According to r2SCAN+rVV10, In2Te3Se2 (C2/m) has a shear modulus of 11 GPa and a Young's modulus of 28 GPa.

At the DFT-r2SCAN level, HfZr2TiPt4 (Cm, no. 8) shows a shear modulus of 56 GPa and a Young's modulus of 153 GPa.

According to DFT-r2SCAN, Hf2MoRe (Fm-3m, no. 225) has a shear modulus of 50 GPa and a Young's modulus of 137 GPa.

According to DFT-PBEsol, LiNiPtSb (P4/nmm, no. 129) has a shear modulus of 34 GPa and a Young's modulus of 95 GPa.

At the r2SCAN+rVV10 level, Mo2SiTeSe5 (P2, no. 3) shows a shear modulus of 13 GPa and a Young's modulus of 33 GPa.

At the DFT-r2SCAN level, ScZr3N (Pm-3m) shows a shear modulus of 64 GPa and a Young's modulus of 165 GPa.

At the DFT-r2SCAN level, RhSbSe (P213) shows a shear modulus of 75 GPa and a Young's modulus of 187 GPa.

At the r2SCAN+rVV10 level, Cd4AsI5 (P3m1) shows a shear modulus of 7 GPa and a Young's modulus of 18 GPa.

According to r2SCAN+rVV10, SiAsH (R3m, no. 160) has a shear modulus of 19 GPa and a Young's modulus of 46 GPa.

At the r2SCAN+rVV10 level, Tl3InNb4O8F8 (P1, no. 1) shows a shear modulus of 22 GPa and a Young's modulus of 58 GPa.

According to DFT-r2SCAN, SnGeO2 (P4mm, no. 99) has a shear modulus of 28 GPa and a Young's modulus of 68 GPa.

According to DFT-r2SCAN, LaY2Ga (P4/mmm) has a shear modulus of 30 GPa and a Young's modulus of 73 GPa.

At the r2SCAN+U level, ZnCoAl4O8 (F-43m, no. 216) shows a shear modulus of 105 GPa and a Young's modulus of 270 GPa.

At the DFT-r2SCAN level, Sc3C4 (Immm, no. 71) shows a shear modulus of 62 GPa and a Young's modulus of 162 GPa.

According to DFT-r2SCAN, NaPdAl4As2 (R-3m, no. 166) has a shear modulus of 36 GPa and a Young's modulus of 89 GPa.

According to DFT-r2SCAN, WPt2 (Immm, no. 71) has a shear modulus of 149 GPa and a Young's modulus of 386 GPa.

At the DFT-r2SCAN level, ScTa3C4 (Pm-3m, no. 221) shows a shear modulus of 226 GPa and a Young's modulus of 542 GPa.

At the r2SCAN+rVV10 level, BaPrAuS3 (Cmcm, no. 63) shows a shear modulus of 27 GPa and a Young's modulus of 69 GPa.

At the DFT-r2SCAN level, Ru4Ga4Ge4Si (Cmce, no. 64) shows a shear modulus of 75 GPa and a Young's modulus of 195 GPa.

At the r2SCAN+rVV10 level, CuZn2Ga (Pmm2) shows a shear modulus of 40 GPa and a Young's modulus of 106 GPa.

According to DFT-r2SCAN, CaSnTe2 (R-3m, no. 166) has a shear modulus of 25 GPa and a Young's modulus of 63 GPa.

At the r2SCAN+U level, TbCuO3 (Pnma, no. 62) shows a shear modulus of 85 GPa and a Young's modulus of 221 GPa.

According to DFT-r2SCAN, Mg4NbRh5 (P4/m, no. 83) has a shear modulus of 69 GPa and a Young's modulus of 179 GPa.

At the r2SCAN+U level, CoTiTa2O8 (C2/m) shows a shear modulus of 103 GPa and a Young's modulus of 266 GPa.

At the r2SCAN+U level, BaCu6O4 (P21/c, no. 14) shows a shear modulus of 12 GPa and a Young's modulus of 35 GPa.

According to DFT-r2SCAN, CuIn2S4 (Fd-3m, no. 227) has a shear modulus of 29 GPa and a Young's modulus of 78 GPa.

At the r2SCAN+U level, MgNiP2O7 (Cc) shows a shear modulus of 54 GPa and a Young's modulus of 140 GPa.

At the DFT-r2SCAN level, UNbO5 (Pbcm, no. 57) shows a shear modulus of 72 GPa and a Young's modulus of 189 GPa.

According to DFT-r2SCAN, LiIn2 (Immm, no. 71) has a shear modulus of 17 GPa and a Young's modulus of 44 GPa.

At the DFT-PBEsol level, K2PdO2 (Immm) shows a shear modulus of 19 GPa and a Young's modulus of 53 GPa.

According to DFT-r2SCAN, CoNiB2 (Amm2, no. 38) has a shear modulus of 146 GPa and a Young's modulus of 373 GPa.

At the r2SCAN+rVV10 level, Zr2Co2SnTe (R3m, no. 160) shows a shear modulus of 83 GPa and a Young's modulus of 208 GPa.